{"compound": "HoPo", "space_group": "I4/mmm, tetragonal", "system": "+1% biaxial strain in the (001) plane", "method": "PBEsol", "net spin moment [μ_B/atom]": 0.00}